{"formula": "Sn2Ga3NiY3", "sg": "P31m", "case": "neutral V(Sn) defect, 27 atoms/cell", "xc": "optPBE-vdW", "DOS within ~0.4 eV of E_F [states/eV per atom]": 0.506}